{"compound": "AlN", "space_group": "Fm-3m", "system": "Li substituting for Al, 1 in 27", "method": "hybrid DFT (HSE06)", "remark": "doubtful: it includes the strain energy of another functional's geometry", "substitution energy [eV]": 5.45}
{"compound": "AlS₂Sn", "space_group": "I4/mcm", "method": "DFT (PBEsol)", "lowest ω_opt(Γ) (< 0 if imaginary) [cm⁻¹]": 60.22}
{"compound": "Rb4PtAs2", "space_group": "R-3m", "system": "P substituting for As, 1 in 8", "method": "DFT (PBEsol)", "substitution energy [eV]": 0.05}
{"compound": "Bi₄Cu₄Hf₂O₈SSe₃", "space_group": "Amm2", "method": "DFT (r2SCAN)", "mean interatomic distance between sulfur and its 4 nearest neighbouring atoms [Å]": 2.372}
{"compound": "Ga₂Ni₅Si", "space_group": "I4/mmm", "method": "SevenNet-0 (machine-learned potential)", "remark": "without LO-TO splitting", "highest-frequency Γ mode without LO–TO splitting [cm⁻¹]": 272}
{"compound": "AuCaSeTe₂Y", "space_group": "Cmcm", "system": "point defect Mg_Au, on 1 of 6 sublattice sites", "method": "r²SCAN+rVV10", "substitution energy [eV]": -0.90}
{"compound": "Cl₃CrRb", "space_group": "C2/c", "system": "(100) slab, film thickness 12.0 Å", "method": "vdW-DF2", "remark": "not the ground state", "ionization energy [eV]": 4.00}
{"compound": "Mo4S2Se3Te3", "space_group": "P1", "system": "Br substituting for Te (site 3 of 3), 1 in 6", "method": "PET-OMat-S+D3(BJ) (machine-learned potential)", "substitution energy [eV]": -0.05}
{"compound": "MgSe₂Te₂Zn₃", "space_group": "P3m1", "system": "point defect Sb_Zn (next to 1 Se and 3 Te), on 1 of 12 sublattice sites", "method": "DFT (r2SCAN)", "substitution energy [eV]": 2.98}
{"compound": "Sc2PdCu", "space_group": "P4/mmm", "system": "(110) surface, 6.9 Å film", "method": "DFT (r2SCAN)", "WF [eV]": 3.47}
{"compound": "Cl₂HTl", "space_group": "P2₁/m", "system": "point defect Pb_Tl, on 1 of 8 sublattice sites", "method": "hybrid DFT (HSE06)", "theoretical widest band gap in the vicinity of the Fermi level [eV]": 2.968, "theoretical energy gap between occupied and unoccupied states [eV]": 0.000}
{"compound": "vanadium digermanide (VGe₂)", "space_group": "P6₂22", "system": "(112̄0) slab, film thickness 6.3 Å", "method": "DFT (PBEsol)", "theoretical band gap Eg [eV]": 0.00}
{"compound": "Cd₄MgS₅", "space_group": "I4̄m2", "system": "neutral point defect v_S (site 2 of 3), relative to the pure elements, supercell of 30 atoms", "method": "DFT (r2SCAN)", "defect formation energy [eV]": 3.10}
{"compound": "IrMg₃O₆", "space_group": "R3̄", "system": "point defect Pt_Ir (site 2 of 2), on 1 of 4 sublattice sites", "method": "vdW-DF-C09", "remark": "not the ground state; doubtful: it includes the strain energy of another functional's geometry", "substitution energy [eV]": 1.21}
{"compound": "CaCu₃S₃", "space_group": "R3̄", "system": "point defect Sr_Ca, on 1 of 8 sublattice sites", "method": "hybrid DFT (HSE06)", "D(E) averaged from about 0.4 eV below to about 0.4 eV above EF [states/eV per atom]": 0.468}
{"compound": "InNa₅O₄", "space_group": "Pmmn", "system": "(010) slab, film thickness 11.4 Å", "method": "DFT (r2SCAN)", "theoretical band gap Eg [eV]": 1.83}